Cd2SnSiAs4 (space group #82), Hg dopant on a Sn site (Hg_Sn) / the study of a defect (r2SCAN+rVV10, against HSE06's band edges) / defect's formation energy in mid-gap, under the growth that favours it: 1.47 eV
IrPt2 (space group P-3m1), neutral Pt vacancy, Pt-rich / r2SCAN / formation energy: 0.66 eV